| Formula | Space group | System | Theory | Remark | Result |
|---|---|---|---|---|---|
| AuTlBr4 | C2/m | -1.5% biaxial strain in the (010) plane | LDA | doubtful: differences from other cells or methods may come from unequal k-meshes, smearings or other settings | lowest optical-branch frequency at the BZ center (negative for an imaginary mode) 37.69 cm-1 |
| Mo2MnS2Se4 | P3m1, #156 | - | r2SCAN+rVV10 | not the ground state | atomic volume 20 Å³ per atom |